Calculated properties

Crystal & Case & Theory & Remark & Result \\
\hline
non-crystalline Al$_{2}$O$_{3}$ layer over a non-crystalline SiO$_{2}$ underlayer & Al atom (bonded to 1 F at 1.74 Å, 3 O at 1.76 to 2.09 Å and 1 Si at 2.40 Å; bonded to the added F; 2.2 Å into the amorphous Al2O3 from the interface) at an O vacancy with added F (charge -1; 1.1 Å into the amorphous Al2O3 from the interface) in a stack & HSE06 ΔSCF & atoms' shifts narrowly missed their lab check; one small model of the interface; atoms move off their sites; the frozen core made Al's shifts 12% off in test molecules & Al 2p XPS peak shift toward higher binding energy from the average position inside the amorphous Al$_{2}$O$_{3}$ before the defect is introduced -1.33 eV \\
AlN & complex formed by a boron substitutional on aluminum and the hydrogen interstitial, charge -1, atom: Al with 1 H at 1.83 Å, 4 N at 1.90 to 1.92 Å and 1 B at 2.47 Å, 1.8 Å from the defect & HSE06 ΔSCF on r²SCAN geometries & such values missed their lab check, which had only other elements & Al 2p core-level binding energy shift from the defect-free crystal -0.42 eV \\
sapphire (Al$_{2}$O$_{3}$) & silicon substitutional on aluminum, charge -1, atom: Al with 6 O at 1.99 to 2.05 Å and 1 Si at 2.35 Å, 2.3 Å from the defect & PBEsol ΔSCF on r²SCAN geometries & such values missed their lab check, which had only other elements & Al 2p core-level binding energy shift from the defect-free crystal -0.71 eV \\
Al2O3 on Al0.25Ga0.75N(0001) & Al atom (bonded to 3 O at 1.71 to 2.20 Å and 1 N at 1.90 Å; 2.5 Å from the defect's centre; 1.0 Å into the amorphous Al2O3 from the interface at the N face (000-1) of Al0.25Ga0.75N) at an O vacancy (charge +2; 1.1 Å into the amorphous Al2O3 from the interface at the N face (000-1) of Al0.25Ga0.75N) in a stack & r²SCAN ΔSCF on HSE06 geometries & atoms' shifts narrowly missed their lab check; one small model of the interface; the glass has partly ordered; includes a wider rearrangement of the stack; the frozen core made Al's shifts 12% off in test molecules; not converged with the cell's size & change in the same atom's Al 2p binding energy on introducing the defect 1.50 eV \\